Q: What does HSE06 give for BiSe2 (bismuth diselenide) [#12]?
A: The calculated Eg (direct) is 1.32 eV.

Q: What does r2SCAN give for SrLaMnTaO6 [P21]?
A: The total magnetic moment per atom is 0.00 μB/atom.

Task: estimate the r2SCAN result for Fe3Rh4Si [#139].
Answer: total magnetic moment per atom 1.57 μB/atom

Q: What does r2SCAN give for BaGe (barium monogermanide) [#63]?
A: The crystallographic density Dx is 5.27 g cm⁻³, the formation energy with respect to competing phases is -30 meV per atom, the E_coh per atom is 3.68 eV atom⁻¹ and the density of states at the Fermi level is 0.23 per eV per atom.

Task: estimate the a fit to the RPA's screening (on r²SCAN's bands) result for TiNb3O6 [R-3].
Answer: screening parameter 1.35 Å⁻¹

Task: estimate the HSE06 result for γ-CuBr [F-43m].
Answer: E_f -0.51 eV atom⁻¹
As measured, it has a formation enthalpy of -105 kJ/mol, or -0.544 eV/atom (cubic).

Task: estimate the RPA, on RPBE's structures result for a (0 1 0)-oriented Lu2Ni2In surface [#65].
Answer: CO adsorption energy (RPA) -1.48 eV

Task: estimate the r2SCAN result for a (0 0 1)-oriented BaNiSi2 surface [#59] (no spin).
Answer: surface energy 0.60 J/m2